DFT (r2SCAN) run on Tb₄GaS₃ (No. 221) finished: electrical resistivity of a square nanowire 8 nm wide at 300 K (r2SCAN, with any SOC correction) = 39.2 μΩ-cm, τ_Drude(300 K) = 19.9 fs, phonon-limited resistivity at 77 K from the Ziman formula (r2SCAN, including any spin-orbit correction) = 3.23 μΩ-cm, unscreened plasma frequency ω_p from the r²SCAN functional = 3.55 eV, phonon-limited TCR at 300 K (r2SCAN, including any SOC correction) = 0.362 % per K, ρ_max/ρ_min over directions (r2SCAN, SOC-corrected where applicable) = 1.00
r2SCAN+DMFT at 600 K with a fixed double counting run on Nd₃Co₁₃B₂ (No. 191) finished: change in resistivity ρ on lowering the assumed scattering rate from Γ to Γ/10 = 28 %, κ_e(600 K) from paramagnetic DMFT = 16.5 W/m-K
the bands' velocities (r2SCAN, with PBEsol's spin-orbit correction) run on YPt₇Si₂ (No. 139) finished: unscreened plasma frequency ω_p from the r²SCAN functional = 3.91 eV
a fit to the RPA's screening (on r2SCAN's bands) run on NaCl-type BaPo finished: range-separation parameter = 1.11 Å⁻¹
DFT (r2SCAN) run on B2 CoGa (No. 221) finished: fraction of incident solar radiation absorbed by a flat surface = 48 %, T_vis (daylight, 10 nm thick film) = 30 %, quasi-static Q_LSPR (−ε_1/ε_2) at 633 nm = 0.00, R at 633 nm = 49 %, average interband ε_2 from 800 to 2500 nm = 20.3, volume-normalized absorption cross-section of a small spherical particle in water, averaged over λ = 700–1350 nm = 6.6 μm² per μm³
Boltzmann transport at a constant relaxation time (r2SCAN's bands fitted to HSE06's, with spin-orbit coupling) run on ZnGeAsP (No. 24), temperature: 600, bands: hse06, doping: 19 finished: p-type Seebeck coefficient S (10¹⁹ cm⁻³, 600 K, CRTA) = 374 uV/K, m*_cond (10¹⁹ holes/cm³, 600 K) = 0.45 m₀, Fermi surface complexity factor at a hole concentration of 10¹⁹ cm⁻³ and 600 K = 2.9, p-type PF_max (600 K, τ = 10 fs) = 33.9 μW/(cm K²), maximum p-type power factor along the best axis at 600 K (τ = 10 fs) = 35.1 μW/(cm K²), p-type PF_best/PF_worst at 600 K and the optimal doping for the best axis = 1.1
r2SCAN+rVV10 run on LaCu₂In₂ (No. 12), (010) surface plane finished: E_surf = 1.30 J/m²
DFT (r2SCAN) run on Ba₈La (No. 139) finished: ρ = 3.64 g/cm3, cohesive energy E_c = 2.19 eV atom⁻¹, electronic density of states at the Fermi level N(E_F) = 0.85 per eV per atom
r2SCANh run on ZnWN₂ (No. 186) finished: net spin moment = 0.00 μB per atom
r2SCAN+rVV10 run on SmCrS3 (Pnma) (remark: 4f moments left out) finished: net spin moment = 0.00 μB per atom
DFT (r2SCAN) run on ZrTe (No. 187) (remark: only rough, in a semimetal) finished: ratio of the second-largest to the largest principal plasma energy = 0.79
r2SCAN+DMFT at 600 K with no U on the anions, paramagnetic, from the conductivity under 0.5 eV run on CaTi₂O₄ (No. 63) finished: ħω_p (DMFT, σ(ω) integrated from 0 to 0.5 eV) = 2.45 eV
DFT (r2SCAN) run on MgPt₃Ga₃ (No. 148), (101̄1) surface plane finished: work function = 4.56 eV
r2SCAN+rVV10 run on Ruddlesden–Popper Sr₃Ti₂O₇, (001) surface plane finished: E_surf = 0.89 J/m²
DFT-PBEsol run on Pd5Ga3 (Pbam), compare: mixture finished: PBEsol band gap = 0.00 eV
r2SCAN+rVV10 run on Sr2Ir2Sn (Immm), element: Sn finished: ¹¹⁹Sn IS range over all sites = 0.00 mm/s, ¹¹⁹Sn quadrupole splitting = 1.39 mm/s